- fluorinated w-ZnO(10$\bar{1}$0), 11.9 F nm⁻², surface Zn atom (bonded to 2 O and 2 F, and to Cl of the adsorbate; 2.6 Å below the adsorbate-free surface's top heavy atom) beside reacted TiCl4 (split into Cl3Ti (on F, O and Zn) and Cl (on Zn)), coverage 0.75 per nm²: r2SCAN on r2SCAN+rVV10 geometries (remark: the surface is metastable, as it has a lower form; other products may be lower) ground-state Bader charge of Zn 1.36 e, Zn Bader charge (core-hole state, incl. hole charge) 1.96 e
- Si0.5Ge0.5(100), with OH on each dimer's Si and H on its Ge, on alternate sides of the row, Zn atom (in C2H5Zn; bonded to C, and to O of the surface) of the adsorbed product of the step O-H* + ZnEt2 → O-ZnEt* + C2H6, coverage 0.82 per nm²: r2SCAN on r2SCAN+rVV10 geometries (remark: one random arrangement of the alloy; the product may have lower forms) ground-state Bader charge of Zn 0.94 e, Zn Bader charge (core-hole state, incl. hole charge) 1.47 e, core-hole-induced increase in the adsorbate's Bader electron count (overestimates CT) 0.27